DFT results

columbite CoNb₂O₆
functional: HSE
clamped-ion dielectric permittivity ε(∞): 4.86

BaTm2CuO5 (space group Pnma)
functional: PBE+D3
clamped-ion dielectric permittivity ε(∞): 6.47

BiTeI (space group #156)
functional: revPBE
remark: it relaxed far from the starting structure
clamped-ion dielectric permittivity ε(∞): 6.63
experiment: electronic permittivity 19 (in the basal plane)

powellite (CaMoO₄)
functional: PBE+D3
clamped-ion dielectric permittivity ε(∞): 3.96

spinel CoCr₂O₄
functional: B3LYP
clamped-ion dielectric permittivity ε(∞): 4.90

BaMgF₄ (space group #36), on the r2SCAN+D4 structure
functional: r²SCAN
clamped-ion dielectric permittivity ε(∞): 2.23

alpha-BiNbO₄
functional: HSE06+D3
clamped-ion dielectric permittivity ε(∞): 5.23

hexagonal perovskite Ba₅Ta₄O₁₅
functional: r2SCANh
clamped-ion dielectric permittivity ε(∞): 4.21